Computed values

Formula  Space group  System  Method  Result
KSrBi  P4/nmm  -  DFT (PBEsol)  highest zone-centre vibration of the computed cell 146.3 cm⁻¹
WS3  Pmma  -  PET-OMAD-S (machine-learned potential)  highest zone-centre vibration of the computed cell 533.7 cm⁻¹
ordered MgSe0.2S0.4Te0.4  Imm2  -  DFT (PBEsol)  highest zone-centre vibration of the computed cell 356.8 cm⁻¹; energy of mixing from Mg5Se3Te2 and Mg5S3Te2 in the Imm2 structure 1.199 meV/atom
Bi8PdRh3  C2/m  -  DFT (r2SCAN)  highest zone-centre vibration of the computed cell 125.0 cm⁻¹
Sr4Bi2O  I4/mmm  -  PBEsol+D3  highest zone-centre vibration of the computed cell 302.4 cm⁻¹
HfCl2  R3m  -  r²SCAN+D3(BJ)  highest zone-centre vibration of the computed cell 312.4 cm⁻¹
CaFeOS  P21  -1.2% (100) biaxial strain  DFT (r2SCAN)  highest zone-centre vibration of the computed cell 590.7 cm⁻¹; largest spin moment on one atom 3.145 μB; energy relative to the unstrained cell 2.160 meV/atom; mean in-plane stress, positive in tension -1.648 GPa
RbKPdCl4  Pmmm  -  hybrid DFT (HSE06)  highest zone-centre vibration of the computed cell 327.1 cm⁻¹
CdZn2SeS2  Cc  -  DFT (PBEsol)  highest zone-centre vibration of the computed cell 318.1 cm⁻¹; energy of mixing from CdZn2Se3 and CdZn2S3 in the Cc structure 4.432 meV/atom
ordered CsNa0.5Li0.5Se  P-4m2  -  DFT (r2SCAN)  highest zone-centre vibration of the computed cell 278.4 cm⁻¹; energy of mixing from CsNaSe and CsLiSe in the P4/nmm structure 19.94 meV/atom
Mg5CdSe6  P31m  -  DFT (r2SCAN)  highest zone-centre vibration of the computed cell 292.9 cm⁻¹; energy of mixing from CdSe and MgSe in the P63mc structure 0.895 meV/atom
CsKMnF2Cl4  I-4m2  -  DFT (PBEsol)  highest zone-centre vibration of the computed cell 621.2 cm⁻¹; largest spin moment on one atom 2.518 μB
B1 InN  -  -  hybrid DFT (HSE06)  highest zone-centre vibration of the computed cell 510.9 cm⁻¹
zircon-type YAsO4  I41/amd  -  DFT (r2SCAN)  highest zone-centre vibration of the computed cell 895.1 cm⁻¹
KBiTeSe  R3m  -  DFT (r2SCAN)  highest zone-centre vibration of the computed cell 144.1 cm⁻¹
RhBiS  P213  -  PET-OMat-S+D3(BJ) (machine-learned potential)  highest zone-centre vibration of the computed cell 310.9 cm⁻¹
ordered Cd0.5Hg0.5S  Pmc21  -  SOGGA11  highest zone-centre vibration of the computed cell 257.4 cm⁻¹
CuAlS2  R-3m  -  DFT (r2SCAN)  highest zone-centre vibration of the computed cell 480.1 cm⁻¹
ordered Cs0.75Rb0.25AsH  P1  -  hybrid DFT (HSE06)  highest zone-centre vibration of the computed cell 2047 cm⁻¹; energy of mixing from CsAsH and RbAsH in the C2/m structure 2.675 meV/atom
Sc6TeO12  R-3  -  MACE-MPA-0 (machine-learned potential)  highest zone-centre vibration of the computed cell 690.7 cm⁻¹
Al4N2PAs  I-4  -  CHGNet 0.3.0 (machine-learned potential)  highest zone-centre vibration of the computed cell 458.9 cm⁻¹
YScSbAsO8  I-4m2  -  DFT (r2SCAN)  highest zone-centre vibration of the computed cell 900.8 cm⁻¹; energy of mixing from YScAs2O8 and YScSb2O8 in the I-4m2 structure -10.13 meV/atom
wurtzite BeSe  -  -  DFT (PBEsol)  highest zone-centre vibration of the computed cell 568.0 cm⁻¹
Ta3NiPt  Fmm2  -  EAM (force field)  highest zone-centre vibration of the computed cell 192.9 cm⁻¹; energy of mixing from Ta3Ni2 and Ta3Pt2 in the I4/mmm structure -23.50 meV/atom
ScF3  P-3m1  -  DFT (r2SCAN)  highest zone-centre vibration of the computed cell 577.8 cm⁻¹
AgZnAlTe3  P1  -  DFT (r2SCAN)  highest zone-centre vibration of the computed cell 328.8 cm⁻¹
ordered Sn0.5Ge0.5S2  I-4  -  DFT (PBEsol)  highest zone-centre vibration of the computed cell 401.1 cm⁻¹; energy of mixing from GeS2 and SnS2 in the I-42d structure -4.525 meV/atom
metacinnabar (HgS)  -  -  DFT (PBEsol)  highest zone-centre vibration of the computed cell 271.2 cm⁻¹
NaLaLiInCl6  R3  -  hybrid DFT (HSE06)  highest zone-centre vibration of the computed cell 251.5 cm⁻¹
ordered K0.5Na1.5S2O5  Pm  -  DFT (PBEsol)  highest zone-centre vibration of the computed cell 1206 cm⁻¹
ordered Cs0.5K1.5AgAs  Pm  -  DFT (r2SCAN)  highest zone-centre vibration of the computed cell 219.8 cm⁻¹; energy of mixing from Cs2AgAs and K2AgAs in the Cmcm structure 17.26 meV/atom
MgGeZn2S4  Pmm2  -  hybrid DFT (HSE06)  highest zone-centre vibration of the computed cell 385.9 cm⁻¹